Computed values

4H-SiC (P63mc), Ti on Si's site next to interstitial C, 4H polytype, charge -1, spin 1/2, on the quasi-cubic site of Si, about Cs symmetry by r2SCAN on HSE06 geometries => total spin population on the C atoms 0.68 electrons, total spin population on the Si atoms 0.19 electrons, total spin population on the Ti atoms 0.13 electrons